{"compound": "Si diffusion along the Σ9 (114)[1-10] symmetric tilt grain boundary in bcc Mo", "method": "DFT (PBEsol)", "remark": "the same calculation in r2SCAN missed its lab check", "migration barrier of the pair of substitutional Si and a vacancy on Mo sites (along [1-10]) [eV]": 1.24, "migration barrier of the pair of substitutional Si and a vacancy on Mo sites (along [22-1]) [eV]": 2.32, "migration barrier of the Si interstitial or interstitialcy (along [1-10]) [eV]": 1.17}